| crystal | symmetry | functional | mean distance from the Hf site to its 6 nearest neighbours [Å] |
|---|---|---|---|
| HfPt2S2Se4 | Cm | HSE06+D3 | 2.593 |
| monoclinic Ti<sub>2</sub>HfMoC<sub>4</sub> | #12 | r2SCAN | 2.246 |
| monoclinic HfMnSe<sub>4</sub> | #12 | r2SCAN+rVV10 | 2.647 |
| Hf2TiTe6 | C2/m | rev-vdW-DF2 | 2.869 |